We ran r2SCAN on BMgRh (Pnma, orthorhombic) and found that its resistivity ρ at 300 K is 28.6 μΩ cm.
When Ag2Au3Rb (P6/mmm, hexagonal) is calculated with r2SCAN, the resistivity ρ at 300 K is 14.4 μΩ cm.
When AlCaCu2Ni2 (Cmmm, orthorhombic) is calculated with r2SCAN, the resistivity ρ at 300 K is 10.8 μΩ cm.
When Be4Ni7SiZn2 (P4/mmm, tetragonal) is calculated with r2SCAN, the resistivity ρ at 300 K is 8.3 μΩ cm.
When Al4Ga2RhSr (P4/mmm, tetragonal) is calculated with r2SCAN, the resistivity ρ at 300 K is 12.8 μΩ cm.
We ran r2SCAN on ThFeCoSi2 (I-4m2) and found that its resistivity ρ at 300 K is 14.8 μΩ cm.
When Mo2Nb3Tc3 (Pmmm, orthorhombic) is calculated with r2SCAN, the resistivity ρ at 300 K is 6.0 μΩ cm.
We ran r2SCAN on LaCu9Zn4 (I4/mcm) and found that its resistivity ρ at 300 K is 24.7 μΩ cm.